{"formula": "dried a-SiO₂ with strained, exposed Si sites and 1.4 free OH/nm²", "case": "reaction Hf(NEtMe)4 → Hf(NEtMe)3* + NEtMe* (with further changes of bonds, opening one of the surface's Si-O bonds; Hf(NEtMe)4 = tetrakis(ethylmethylamido)hafnium), A = 1.45 nm², P = 10 Pa", "xc": "transition-state theory on optB88-vdW//r²SCAN+rVV10", "remark": "r2SCAN+rVV10 missed its lab check on sticking probabilities; a higher saddle may lie on the way; an upper limit; no saddle was found; one patch of a glass that a learned potential made; other bonds change too; the slab has a lower form", "log10 of the net rate per site in s⁻¹ at 150 °C, for this reaction in the absence of competing ones": 4.1, "log10 of the net rate per site in s⁻¹ at 250 °C, for this reaction in the absence of competing ones": 4.1, "log10 of the net rate per site in s⁻¹ at 350 °C, for this reaction in the absence of competing ones": 4.0, "log10 of the net rate per site in s⁻¹ at 450 °C, for this reaction in the absence of competing ones": 4.0}